First-principles data

## Ru [P63/mmc], migration of the P interstitial, along [001], the fastest diffusion direction
r2SCAN+rVV10 + harmonic transition-state theory on rescaled r2SCAN geometries and vibrations results
remark: not checked against measurements; the small cell strains the interstitial, raising its energy; the small cell strains the saddle, raising its energy; most of the impurity would be trapped at vacancies, so a measured diffusivity would be lower
log10 of the diffusivity in m²/s (100 °C): -19.0
log10 of the diffusivity in m²/s (400 °C): -13.4
log10 of the diffusivity in m²/s (800 °C): -10.8
activation energy of diffusion (Arrhenius slope at 400 °C): 0.93 eV
log10 of the diffusion prefactor D0 in m²/s (400 °C): -6.4

## an extra F atom in amorphous WSi2, mean over cells, no tunneling
PBEsol + harmonic transition-state theory on rescaled r2SCAN geometries and vibrations results
remark: not checked against measurements; a cell of the glass isn't fully settled; a most stable site has a host atom moved to another place, and a lower one may have been missed; an unconverged hop may be higher; for H in metallic glasses such barriers are mostly above the measured ones; a learned potential made the glass; may be off by several orders of magnitude
log10 of the diffusivity in m²/s (25 °C): -43.7
log10 of the diffusivity in m²/s (100 °C): -36.3
log10 of the diffusivity in m²/s (400 °C): -23.2